* SnSiGe2 (space group Pmm2, orthorhombic), As_Ge (site 4 of 6), 8.33% As doping: r2SCAN meta-GGA a-axis lattice constant 4.145 angstrom, length of lattice vector b 4.172 angstrom, lattice parameter c 17.47 angstrom, average distance from the dopant site to its 4 nearest neighbors 2.524 angstrom, atomic volume change ΔΩ/Ω0 0.955 %
* PbF2 (space group R-3m), Se substituting for F, under -3% of biaxial strain in the (111) plane, 1 in 16: DFT (PBEsol) a-axis lattice constant 4.041 angstrom, lattice parameter c 11.54 angstrom, average distance from the dopant site to its 10 nearest neighbors 3.070 angstrom, atomic volume change ΔΩ/Ω0 9.089 %